Simulation summary

Formula	Space group	System	Functional	Volume [Å^3/atom]
CsNF6	R-3m, no. 166	-	r2SCAN meta-GGA	16.0
V2H2O	P-3m1, no. 164	no spin	r2SCAN meta-GGA	7.2
Ba2HfP2S	P-3m1, no. 164	-	r2SCAN+rVV10	26.8
KC4N3	R-3c, no. 167	-	r2SCAN meta-GGA	16.6
Na4LiAu3O4	Pmn21, no. 31	-	r2SCAN meta-GGA	16.4
KB3O5	Cc, no. 9	-	DFT (PBE)	14.4
K2MnCrS4	I-4, no. 82	-	DFT (PBE)	26.2
Li3FeF5	I41	-	r2SCAN+U	9.9